Calculated properties

Compound  Space group  Functional  Mo magnetic moment [Bohr magnetons]  Ni magnetic moment [Bohr magnetons]
Mo-Ni-Pt compound MoNiPt2  I4/mmm  r2SCAN  0.31  -0.07